First-principles data

Ac₃BiO₇ [Cmcm] / HSE / theoretical Eg (direct): 2.74 eV / ρ: 8.81 g cm⁻³ / E_hull (compound itself excluded from the hull): -41 meV atom⁻¹
aluminum arsenide [Cmcm] / r²SCAN / magnetization M: 0.0 μB per atom
NiInW₂O₈ [P1] / r2SCAN+U / ρ: 8.11 g cm⁻³ / E_hull (compound itself excluded from the hull): 34 meV atom⁻¹
Ta₄BTe₈ [Pbam] / r2SCAN+rVV10 / second-largest principal plasma energy ħω_p as a fraction of the largest: 0.32 / solar absorption efficiency of a flat surface: 58 % / T_vis (daylight, 200 nm thick film): 0.00 % / negative of the ratio of the real to the imaginary part of the permittivity at 555 nm: 0.00 / 555 nm reflectivity: 39 % / difference in reflectivity between polarization directions at a wavelength of 555 nm: 8 points